Compound & Space group & Theory & Mean Bader charge (Sr) [e] & Mean Bader charge (Pt) [e] & Mean Bader charge (Au) [e] \\
\hline
Sr5PtAu & P21/m, No. 11 & r²SCAN & 0.95 & -2.50 & -2.26 \\